1. Ca2SiO4 (001) surface (space group C2/c, No. 15), thickness t = 8.9 Å: r²SCAN+rVV10 ionization potential (IP) 6.74 eV
2. Cs4RhO4 (space group I4/m, No. 87): HSE (remark: not the ground state) cell volume per atom 25.3 Å³ per atom
3. BaCaBi (space group P4/nmm, No. 129): HSE cell volume per atom 39.9 Å³ per atom
4. wadsleyite (Mg2SiO4) (space group Imma), Sb substituting for Si, 1 in 4: GGA-PBEsol net spin magnetization integrated over the cell 0.969 Bohr magnetons, largest single-site spin moment (m_max) 0.198 Bohr magnetons
5. In3AlP3As (space group Cm, No. 8), neutral indium vacancy (site 2 of 2), 32-site supercell, all Δμ = 0 relative to the elemental phases: SevenNet-l3i5 (machine-learned potential) (remark: doubtful: the cell, or its vacuum, may be too small for this result) E_f 2.84 eV
6. Y2CuSe (space group P21/m, No. 11), neutral yttrium vacancy (7-fold site), 32 atoms/cell: AM05 DOS near E_F (about ±0.4 eV) 0.675 states/eV per atom
7. IrF3 (10-10) surface (space group R-3c, No. 167), thickness t = 7.1 Å: GGA-PBEsol γ_surf 1.45 J/m^2
8. HCuOF (space group P21/c), neutral F vacancy, 32-atom cell: HSE mean radial displacement of the defect's first coordination shell (positive outward) -0.002 Å, maximum host-atom displacement Δr_max 0.476 Å
9. K2NaNbSe4 (space group I-42m): GGA-PBEsol lowest ω_opt(Γ) (< 0 if imaginary) 60.17 cm⁻¹
10. Mg10Zn2Sc (space group P-1, No. 2), distant pair: r²SCAN+rVV10 DOS near E_F (about ±0.4 eV) 0.383 states/eV per atom, pair interaction energy E_int (negative values indicate attraction) -0.076 eV
11. Ti4PdZn (space group P4/mmm, No. 123): GGA-PBEsol C33 147.2 GPa, C44 98.97 GPa, ν_H 0.315, v_L (polycrystal) 5.761 km/s, transverse wave speed c_T in a polycrystalline solid 2.993 km/s, θ_D from elastic constants 399.2 K
12. GeS2 (space group P42/nmc, No. 137), bismuth substitutional on sulfur, site fraction 1/16: r²SCAN+D3(BJ) substitution energy E_sub 1.64 eV
13. Pd9Sn2Pb (space group P-3m1, No. 164): LDA formation energy -0.46 eV per atom
14. Ti4PtZn (101) surface (space group P4/mmm, No. 123), thickness t = 8.9 Å: LDA DOS near E_F (about ±0.2 eV) 1.071 states/eV per atom
15. Ga4TeS3 (space group Cm, No. 8): DSH calculated largest E_g near the Fermi energy 2.404 eV, calculated E_gap (HOMO-LUMO) 2.404 eV
16. SbTe (space group P-3m1, No. 164), rhenium substitutional on antimony (site 2 of 3), site fraction 1/18: HSE (remark: doubtful) net spin magnetization integrated over the cell 0.500 Bohr magnetons, largest single-site spin moment (m_max) 0.253 Bohr magnetons
17. Fe5PtPd4 (space group P4/mmm, No. 123): HISS calculated bandgap 0.00 eV
18. Ir3Zn (space group Imm2), (100) surface, 4.1 Å film: LDA workfunction 4.68 eV
19. Ba2AgIn3Sn4 (space group P-4m2, No. 115), neutral indium vacancy (4-fold site), 30-site supercell, all Δμ = 0 relative to the elemental phases: r²SCAN+SOC (remark: doubtful: it includes the strain energy of another functional's geometry) E_f 0.08 eV
20. Hg2Zn4SeTe5 (space group P3m1, No. 156), gold substitutional on zinc (site 1 of 4), site fraction 1/12: HSE substitution energy E_sub 1.72 eV
21. Zn7S4Se3 (space group R3, No. 146), neutral antisite selenium on the sulfur sublattice (site 1 of 2), 28-site supercell, all Δμ = 0 relative to the elemental phases: GGA-PBEsol E_f 0.35 eV
22. Ag5InSn (space group C2/c), Hg substituting for In, 1 in 4: GGA-PBEsol DOS near E_F (about ±0.4 eV) 0.256 states/eV per atom
23. SrCrMn2F8 (010) surface (space group Cmmm, No. 65), thickness t = 11.1 Å: r²SCAN+rVV10 (remark: not the ground state; doubtful: it includes the strain energy of another functional's geometry) γ_surf 0.45 J/m^2
24. Y3GeTe2 (space group P-3m1), neutral Te-on-Ge antisite, 24-atom cell: r²SCAN+SOC DOS near E_F (about ±0.4 eV) 0.399 states/eV per atom